Calculated properties

Calculations on Fe₄PtPd₂Ni₃ [P4mm] with BEEF-vdW yield a density of states within about 0.4 eV of the Fermi level of 0.900 states/eV per atom, a spin polarisation near the Fermi level of -49.48 % and a largest spin moment on one atom of 2.803 μB.